DFT results

BEEF-vdW on rescaled rev-vdW-DF2 geometries predicts that substitutional In at the Si site 5.1 Å below the Si/Ti-terminated Ti5Si3(0001) surface (remark: the same calculation in rev-vdW-DF2 missed its lab check on pure metals; run without spin, though it may be magnetic) has a ΔE_sub (In from InH3(g) − 3/2 H2(g), Si to Si(s)) of 0.46 eV.